Formula  Space group  System  Method  Remark  Result
monoclinic Ba11Cd8Bi14  C2/m  -  DFT (r2SCAN)  -  E_form -0.83 eV atom⁻¹
triclinic CaAs2P  P-1  -  DFT (r2SCAN)  -  modulus of rigidity 27 GPa; Young's modulus (Y) 68 GPa
Tl2Ti4O9  C2/m  -  Meep, on r2SCAN with the gap of HSE06  -  metalens zone efficiency at 365 nm 85.5 %
cubic NiIrSi  F-43m  pair: Ir Ni  PET-OMATPES, in a cluster expansion on structures that the potential relaxed and DFT didn't  -  disordering temperature from a cluster expansion fitted to a machine-learning potential 1290 K; onset temperature of the fully disordered phase (ML-potential cluster expansion) 1410 K; antisite fraction at 1000 K from an MLIP-based cluster expansion 3.8 %; E_ord (MLIP-CE) 55 meV atom⁻¹
rhombohedral Zn4TeSe2S  R3m  -  hybrid DFT (HSE06)  -  magnetic moment per atom 0.00 μB per atom
NaSr4Ge3  I4/mcm  -  DFT (r2SCAN)  -  E_form -0.58 eV atom⁻¹
Mg7Au2In  I4/mmm  (118) surface  r2SCAN+rVV10  -  E_surf 0.99 J m⁻²
Tb3AlS6  Cmc21  -  hybrid DFT (HSE06)  4f levels left out  calculated lowest direct bandgap 3.14 eV